DFT results

## SiHCl$_{3}$ on Ni/Si-terminated NiSi(111) + 1.9 dmap/nm² precoverage, 1.54 nm² cell, dmap: 1-dimethylamino-2-propoxide
optB88-vdW//rev-vdW-DF2 results
remark: the same calculation in rev-vdW-DF2 missed its lab check on clean surfaces; the layer has a lower arrangement that the search missed
binding energy to the surface (negative if bound): -0.54 eV

## EtOH adsorbed on chlorinated α-Al2O3(0001), with 5.1 terminal Cl and 5.1 bridging OH per nm², 0.73 intact molecules per nm²
RPBE-D3//r²SCAN+rVV10 results
remark: not checked against measurements
ΔE$_{ads}$ (negative means binding): -0.86 eV

## Ir(Me-amd)(CO)2 adsorbed on Ir(111) precovered with 7.4 O per nm², 1.61 nm² cell, Me-amd: N,N'-dimethylacetamidinate
r²SCAN+rVV10//rev-vdW-DF2 results
remark: the same calculation in rev-vdW-DF2 missed its lab check on clean surfaces
binding energy to the surface (negative if bound): -3.00 eV
change in adsorption energy relative to the clean surface (positive = weaker binding): 0.96 eV

## adsorbed CF on the distorted bare c-TaN(100) surface, 0.65 intact molecules per nm²
vdW-DF2 results
remark: the same calculation in r2SCAN+rVV10 missed its lab check; the clean slab has a lower form in this method; distant slab atoms move, so it may depend on the cell's size; the thin slab distorts; the surface is metastable, as it has a lower form; at best metastable, as a reacted form is lower in r2SCAN+rVV10
ΔE$_{ads}$ (negative means binding): -3.30 eV

## AlF adsorbed on Rh(100)
rev-vdW-DF2 results
remark: this method missed its lab check
binding energy to the surface (negative if bound): -3.61 eV
E$_{f}$ [reference phases: Al(s), HF(g), H$_{2}$(g)]: -3.56 eV

## atomic F adsorbed on Si-terminated tetragonal WSi$_{2}$(112) precovered with 9.6 F per nm², 1.24 nm² of surface per periodic cell
r²SCAN+rVV10//rev-vdW-DF2 results
remark: the same calculation in rev-vdW-DF2 missed its lab check on clean surfaces; the surface itself rearranges; may include a further rebuilding of the surface
binding energy to the surface (negative if bound): -4.69 eV
change in adsorption energy relative to the clean surface (positive = weaker binding): 0.91 eV

## O$_{3}$ on chd-precovered Ru(10$\bar{1}$5) (1.2 chd/nm²), 1.69 nm² cell, chd: 1,3-cyclohexadiene
optB88-vdW//rev-vdW-DF2 results
remark: the same calculation in rev-vdW-DF2 missed its lab check on clean surfaces; includes a transfer of charge that depends on the cell, and is probably overstated; an adsorbed state may be short-lived; only a state on top of the layer, and a chemisorbed one may have been missed; it may split as it lands
binding energy to the surface (negative if bound): -0.71 eV

## Al(N(CH3)2)3 adsorbed on Al/Ni-terminated NiAl(110) precovered with 3.7 PF3 per nm², 1.64 nm² of surface per periodic cell
rev-vdW-DF2 results
remark: this method missed its lab check on clean surfaces; the layer rearranges into a higher form than its reference, and a lower one may exist
binding energy to the surface (negative if bound): -1.31 eV
change in adsorption energy relative to the clean surface (positive = weaker binding): 1.26 eV

## HF on Si-terminated NbSi$_{2}$(10$\bar{1}$2) with 16.3 F atoms per nm² preadsorbed, 1.53 nm² of surface per periodic cell
rev-vdW-DF2 results
remark: this method missed its lab check on clean surfaces; the surface itself rearranges; the layer has a lower arrangement that the search missed; may include a further rebuilding of the surface
binding energy to the surface (negative if bound): -0.25 eV
change in adsorption energy relative to the clean surface (positive = weaker binding): -0.04 eV

## AlH(CH$_{3}$)$_{2}$ on Al-terminated Al$_{3}$Ta(110) with 5.7 I atoms per nm² preadsorbed, 1.4 nm² of surface per periodic cell
rev-vdW-DF2 results
remark: this method missed its lab check on clean surfaces; an adsorbed state may be short-lived
binding energy to the surface (negative if bound): -1.43 eV

## AlH(CH$_{3}$)$_{2}$(ads) on Al$_{3}$Ti(110) (Al-term., 8.6 CH$_{3}$/nm² preadsorbed), 1.4 nm² of surface per periodic cell
rev-vdW-DF2 results
remark: this method missed its lab check on clean surfaces; an adsorbed state may be short-lived; the layer has a lower arrangement that the search missed; the layer is metastable
binding energy to the surface (negative if bound): -0.51 eV

## SF6 adsorbed on fluorinated bixbyite Y2O3(111), with 3.1 bridging F per nm², coverage 0.52 per nm², intact
r²SCAN+rVV10 results
remark: not checked against measurements
ΔE$_{ads}$ (negative means binding): -0.50 eV